Computed values

Ca2Ga7Ge [P-4m2], neutral Ga vacancy (site 2 of 5), 30-atom cell, from the pure elements / r2SCAN meta-GGA (remark: doubtful) / defect formation energy: 0.5 eV
Sc₃CoIn₂ [P4/mmm], neutral indium vacancy, 24-atom cell, μ_i = μ_i(pure element) / GGA-PBEsol / defect formation energy: 2.2 eV
CuFeCo₄Se₈ [I4̄m2], neutral iron on the cobalt site, 28-atom cell, μ_i = μ_i(pure element) / SevenNet-0 (machine-learned potential) (remark: not the ground state) / defect formation energy: 0.2 eV
Cu₂Al₅ [R3̄m], neutral aluminum on the copper site, supercell of 49 atoms, under aluminum-rich conditions / HSE06 hybrid DFT (remark: doubtful: it includes the strain energy of another functional's geometry) / defect formation energy: 0.2 eV